GeNiSc₂ (space group P2₁/m) by DFT (PBEsol) -> incompressibility 102 GPa
BCFe₆ (space group Pmc2₁) by DFT (r2SCAN) -> incompressibility 209 GPa
Hf₄N₂Zn (space group Cmcm) by DFT (r2SCAN) -> incompressibility 192 GPa
MgO₈Ti₄ (space group F-43m) by DFT (r2SCAN) -> incompressibility 143 GPa
TlIBr (space group I4/mmm) by r2SCAN+rVV10 -> incompressibility 15 GPa
wurtz-stannite Cu₂FeSe₄Si by DFT (r2SCAN) -> incompressibility 70 GPa
Ac₃O₆Tl (space group Cmc2₁) by DFT (r2SCAN) -> incompressibility 104 GPa
NiPdSn₂ (space group Pmc2₁) by DFT (r2SCAN) -> incompressibility 101 GPa
FeNi₄S₄ (space group I-42m) by DFT (r2SCAN) -> incompressibility 95 GPa
Ca₅Ga₆O₁₄ (space group Cmc2₁) by DFT (r2SCAN) -> incompressibility 106 GPa
Hf₂NZn (space group P6₃/mmc) by r2SCAN+rVV10 -> incompressibility 158 GPa
BiNbO₆Ti (space group P1) by r2SCAN+rVV10 -> incompressibility 122 GPa